DFT results

compound, space group, system, functional, calculated bandgap [eV]
hexagonal In1 Mg1 Ni2(101̄0) slab, P6₃/mmc, film thickness 7.4 Å, HSE06, 0.00
monoclinic Al1 Na1 Se2(010) slab, C2/c, film thickness 8.8 Å, r²SCAN, 3.49
tetragonal Nb8 Pt1(110) slab, I4/mmm, film thickness 13.7 Å, HSEsol, 0.00
MoIr3, P63/mmc, "(10-10) surface, 4.7 Å film", HSE06, 0.00